DFT results

Q: What does r2SCANh give for the strontium niobium oxide SrNb6O16 [Amm2]?
A: The formation energy is -2.98 eV per atom.